DFT results

Formula & Symmetry & Theory & V/N [Å^3/atom] \\
\hline
Zr$_{2}$Cr$_{2}$CN$_{3}$ & Imm2, no. 44 & SevenNet-l3i5 (machine-learned potential) & 10.8 \\